First-principles data

Calculations on tBuNH2 adsorbed on bare α-Al2O3(0001) (coverage 0.73 per nm², intact) with r2SCAN+rVV10 yield an adsorbate net charge from Bader analysis of 0.03 e and a change in vacuum level on adsorption of -0.79 eV.
With r2SCAN+rVV10, we obtain for clean p(2×2) Si(100) with tilted (buckled) surface dimers and adsorbed N2H4 (coverage 0.85 per nm², intact) (remark: at best metastable, as a reacted form is lower in r2SCAN+rVV10) an adsorbate net charge from Bader analysis of -0.02 e and a change in vacuum level on adsorption of -0.50 eV.
With rev-vdW-DF2, we obtain for Ru(C6H6)(chd) adsorbed on Ru(0001) precovered with 1.3 chd per nm² (1.59 nm² cell, chd: 1,3-cyclohexadiene) (remark: the search may have missed a lower arrangement of the layer) a q_ads (Bader) of -0.24 e, a ΔΦ (after minus before adsorption) of -0.42 eV and a highest adsorbate normal-mode frequency (harmonic approximation) of 3072 cm⁻¹.
Calculations on H adatom on Co(0001) with rev-vdW-DF2 yield a q_ads (Bader) of -0.30 e, a ΔΦ (after minus before adsorption) at one adsorbate per 0.85 nm² of -0.01 eV and a highest adsorbate normal-mode frequency (harmonic approximation) of 1123 cm⁻¹.